Calculated properties

We ran r2SCAN+U on LiCaVF6 in P312 and found that its Li-projected mean phonon frequency is 346 cm^-1, its Ca-projected mean phonon frequency is 223 cm^-1, its V-projected mean phonon frequency is 327 cm^-1 and its F-projected mean phonon frequency is 281 cm^-1.